amorphous InGaZnO$_4$, O atom (bonded to 2 Ga and 1 Zn at 1.84 to 1.95 Å), quenched structure 1, no defects | HSE06 on r2SCAN geometries (remark: such values missed their lab check; a learned potential made the glass) | ¹⁷O C_Q 5.26 MHz